Computed values

Formula; Space group; Case; Theory; Remark; Result
sub-surface interstitial O below Co(0001) in its ferromagnetic state; -; weakest-bound of 2 O_ads per cell (4.2 nm⁻²) taken to its lowest-energy O_sub site ≤ 2.15 Å deep, the rest remaining O_ads; rev-vdW-DF2; -; "largest displacement of a host atom (in the cell, from all its O atoms together) 0.29 Å; strain energy of the host lattice (in the cell, from all its O atoms together) 1.11 eV"
Ag_Al in NiAl(100) (Al-terminated, top-plane site); -; -; BEEF-vdW on rescaled rev-vdW-DF2 geometries; the same calculation in rev-vdW-DF2 missed its lab check on pure metals; segregation energy (from the like site 5.7 Å deep, negative if this site is favored) -1.82 eV
HfZrO4; Pc; nitrogen–strontium defect pair (NO–SrHf), ferroelectric orthorhombic phase with alternating (001) planes of Hf and Zr, q = +1, at the O site neighboring 2 Hf at 2.04–2.13 Å and 1 Zr at 2.17 Å; r2SCAN; such values missed their lab check; "initial-state O 1s binding-energy shift from the perfect crystal (one atom 3.2 Å from the defect's centre, the lower in value of 2 sorts there) -0.31 eV; initial-state O 1s binding-energy shift from the perfect crystal (one atom 3.2 Å from the defect's centre, the higher in value of 2 sorts there) 0.28 eV; initial-state O 1s binding-energy shift from the perfect crystal (one atom 3.4 Å from the defect's centre, the 3rd highest in value of 3 sorts there) -0.26 eV; initial-state O 1s binding-energy shift from the perfect crystal (one atom 3.4 Å from the defect's centre, the 2nd highest in value of 3 sorts there) 0.17 eV; initial-state O 1s binding-energy shift from the perfect crystal (one atom 3.4 Å from the defect's centre, the highest in value of 3 sorts there) 0.33 eV; initial-state O 1s binding-energy shift from the perfect crystal (one atom 3.6 Å from the defect's centre) -0.22 eV"
Rh interstitial in a-Ta3N5; -; averaged over cells with only the lowest-energy site of each counted; r2SCAN+rVV10 on r2SCAN geometries; "not checked against measurements; a learned potential made the glass"; transition level above valence band (+3/+1) 0.94 eV
monoclinic HfO2; P21/c; C on O's site next to Nb on Hf's site, in its lowest form at each charge; HSE06; not checked against measurements; "transition level above valence band (-1/-2) 4.97 eV; pressure coefficient of the transition level's height above the valence band (-1/-2) 24 meV/GPa; pressure coefficient of the transition level's depth below the conduction band (-1/-2) -23 meV/GPa"
non-crystalline In–Ga–Zn oxide with [In]:[Ga]:[Zn] = 3:1:1; -; "In atom (with a share of the trapped electrons; neighbours O at 2.08, 2.14, 2.23 and 2.28 Å; nearest metal In at 2.76 Å; 2.11 Å from the defect) at an O vacancy with one H 3.6 Å away (charge -1; as H on metal; the missing O was bonded to 2 In and 1 Zn; the metals nearest to the vacant site are In at 1.6 Å, In at 2.1 Å, In at 2.2 Å, Zn at 2.6 Å and Zn at 3.1 Å)"; LAK ΔSCF on r2SCAN geometries; "not checked against measurements; a learned potential made the glass; it may ionize in a larger cell; metals trap two of the electrons, and in HSE06 such forms are almost never as stable as charge +1; without the cell's charged background, about 0.2 eV higher per unit of positive charge"; core-level In 3d binding-energy shift (relative to its element's mean in the defect-free film) -0.43 eV
system of one Cl atom and an unsupported 1H-WSe2 monolayer with one vacant Se site in its upper face; -; -; HSE06-D3(BJ) on r2SCAN+rVV10 geometries; barely checked against measurements; "binding energy (at its deepest site, against the free atom, positive if bound) 3.28 eV; energy relative to ½ Cl2 (at its deepest site) -1.96 eV; energy relative to an adatom on the pristine sheet (at its deepest site) -2.34 eV"
aqueous cleavage of the Si-H bond of Si(OH)3-H by HF2⁻ with NH4⁺; -; 3 more waters included explicitly, 1 mol dm⁻³ etchant with its components already associated, proceeds associatively; r2SCAN-D4/SMD//B3LYP-D4; this method missed its lab check; "Gibbs energy barrier at 25 °C (largest rise from the reactants or any minimum reached first) 48.4 kJ/mol; log10 of the Eyring rate per bond in s⁻¹ (25 °C, 1 mol/L of preassociated etchant) 4.3"